Simulation summary

HSE predicts that Pd3Sn in R-3m, No. 166 has a theoretical energy band gap of 0.00 eV.

HSE gives Si5Sn in P3m1, No. 156 a theoretical energy band gap of 0.54 eV.